crystal & symmetry & system & functional & remark & result \\
\hline
anatase titanium dioxide & I4₁/amd & As in an interstitial position (Asᵢ) & r2SCAN with HSE06 band edges & a lower state may be missing; a charge may not be stable; an unsure finite-size correction; the host's gap is unsure & (5+/3+) charge transition level above the VBM 2.91 eV; (5+/3+) charge transition level below the CBM 0.72 eV \\
α-cristobalite SiO2(101) with 4.9 single silanols per nm² & - & Cl atom (in AlClHO; bonded to Al) of the adsorbed product of the step O-AlCl2* + H2O → O-AlCl(OH)* + HCl (earlier: AlCl3 monomer binds at O-H and loses Cl as HCl), coverage 0.61 per nm² & r2SCAN+rVV10 & the product may have lower forms & r(Cl-Al) 2.12 Å; Δz above the uppermost heavy atom of the adsorbate-free surface 2.2 Å \\
α-Al₂O₃(0001) (hydroxylated, bridging OH: 15.3 nm⁻²) & - & band of the bend of OH bonded to two Al and Hf (the higher in wavenumber of 2 such; 2 modes per cell) at the reacting site after the step O-H* + HfCl4 → O-HfCl3* + HCl, 1.4 nm² per periodic cell & rev-vdW-DF2 & such values missed their lab check in r2SCAN+rVV10; the product may have lower forms & intensity-weighted harmonic frequency ΣI_iω_i/ΣI_i 1098 cm^-1 \\
platinum & Fm3̄m & unsupported nanowire of diameter 0.93 nm with its axis along [111], made, 31 atoms per unit cell, T = 300 K, transport along the wire axis & r2SCAN on rescaled PBEsol geometries & not checked against measurements & ballistic Landauer conductance 9.13 G₀; Sharvin conductance per unit cross section G_Sh/A 1.02 ×10¹⁵ S/m²; bulk-normalized ballistic conductance per area 0.507; conductivity relative to bulk at the same constant relaxation time 0.185 \\
the gas-phase reaction SnH3(OSiMe3) → SnH2 + SiMe3(OH) & - & - & ωB97M-V//PBE0-D3(BJ) & not checked against measurements & ΔrH(298 K) 108.9 kJ/mol; reaction Gibbs energy, Δ_rG, at T = 298 K and p = 1 bar 65 kJ/mol; reaction Gibbs energy, Δ_rG, at T = 500 K and p = 1 bar 33 kJ/mol; reaction Gibbs energy, Δ_rG, at T = 700 K and p = 1 bar 1 kJ/mol \\
amorphous InGaZnO4 (cooled at 270 K/ps) & - & Ga atom (bonded to 4 O; 3.72 Å from the defect) at an O vacancy (charge 0; the missing O was bonded to 2 In and 1 Zn; nearest metals Zn at 1.7 Å, In at 1.8 Å, In at 2.3 Å, Ga at 3.2 Å and Ga at 3.2 Å) & HSE06 on r2SCAN geometries & such values missed their lab check; a learned potential made the glass & C_Q(⁷¹Ga) 20.6 MHz \\
hydroxylated monoclinic HfO₂(1̄11) slab carrying 2.3 bridging and 2.3 terminal OH groups per square nanometer & - & band of the O-H stretch of OH bonded to Hf (3 modes per cell) at the reacting site before the step O-H* + HfI4 → O-HfI3* + HI, 1.3 nm² per periodic cell & rev-vdW-DF2 & not checked against measurements & infrared band strength per cell for out-of-plane polarisation 35 km/mol \\
polar orthorhombic (Pca21) ZrO2 with Sc on 6.25% of the cation sites and compensating vacancies on 1.56% of the O sites & - & (111) film at -3% biaxial strain, one quasi-random Zr30Sc2O63 cell, uniform polarization reversal through the tetragonal structure & DFT (LDA) & not checked against measurements & switching barrier E_b 12.5 meV per formula unit; energy difference between the reversed and initial states at fixed dopant positions -3.8 meV per formula unit; half of the polarisation reversal 2P_s along the c-axis 53.6 μC cm⁻² \\
vacant Si site on the Si-terminated (011) facet of NiSi (structure type MnP) & - & most stable termination, unreconstructed & DFT-r2SCAN & not checked against measurements & effective energy of formation at 300 °C with respect to the bulk stoichiometric crystal 0.59 eV \\
zincblende Si₀.₅Ge₀.₅ & - & substitutional Re on the Si site (ReSi), ordered-alloy cell, N↑ − N↓ equivalent to 1 μB with defect charge 0 and 0 μB with defect charge -1 & DFT-r2SCAN & such values missed their lab check & Franck–Condon relaxation energy in charge state 0 after a vertical transition from charge state -1 0.04 eV; Huang–Rhys factor for lattice relaxation after the charge-state change -1 → 0, evaluated in charge state 0 1.6; effective mode energy in charge state 0, one-dimensional 0/-1 configuration coordinate 25 meV; Franck–Condon relaxation energy in charge state -1 after a vertical transition from charge state 0 0.04 eV; Huang–Rhys factor for lattice relaxation after the charge-state change 0 → -1, evaluated in charge state -1 1.6; effective mode energy in charge state -1, one-dimensional 0/-1 configuration coordinate 26 meV \\
indium & I4/mmm & - & r2SCAN (VASP) & not checked against measurements & S_F, summed over both spins 41.1 Å⁻²; Fermi velocity averaged over the Fermi surface 17.2 ×10⁵ m/s; electronic density of states at the Fermi energy, N(E_F) 0.400 states/(eV atom) \\
Mg-Mo codoped zincblende AlN with 12.5% and 4.17% of the cations replaced, respectively & - & stress-free, Al₄₀Mg₆Mo₂N₄₈ SQS supercell, one configuration & DFT-PBEsol & not checked against measurements & a 4.435 Å \\